According to PET-MAD-S 1.6 (machine-learned potential), Si3 Ti3 V2 (P63/mcm, No. 193) has an average volume per atom of 14.3 Å^3/atom.

At the GGA-PBEsol level, cobalt metastannate (CoSnO3) (R-3, No. 148) shows an average volume per atom of 11.2 Å^3/atom.